According to rev-vdW-DF2, the dissociation step *Ru(CO)<sub>4</sub> → *Ru(CO)<sub>3</sub> + *CO on O/Ru(0001) with 7.9 O atoms per nm² already on the surface (slab area 1.02 × 10⁻¹⁴ cm² per cell) (remark: this method missed its lab check on clean surfaces' barriers; the clean surface's value is doubtful) has an energy of the transition state less that on the clean surface, both relative to the gas of 1.38 eV.

At the r2SCAN+rVV10//rev-vdW-DF2 level, the reaction MoCp(CO)2(NO)* → Mo(CO)2(NO)* + (Cp)* on Mo(110) precovered with 1.1 (Cp) per nm² (slab area 1.75 × 10⁻¹⁴ cm² per cell) (remark: the same calculation in rev-vdW-DF2 missed its lab check on clean surfaces' barriers; DFT didn't follow the whole path; the clean surface's value is doubtful) shows an energy of the transition state less that on the clean surface, both relative to the gas of -0.20 eV.

At the RPBE//rev-vdW-DF2 level, the reaction RhCp(CO)2* → Rh(CO)2* + (Cp)* on Rh(111) precovered with 5.7 NH per nm² (slab area 1.57 × 10⁻¹⁴ cm² per cell) (remark: the barrier may be too high, as the path starts above the reactants' lowest state; DFT didn't follow the whole path; the clean surface's value is doubtful; it binds differently on the clean surface) shows an energy of the transition state less that on the clean surface, both relative to the gas of 1.49 eV.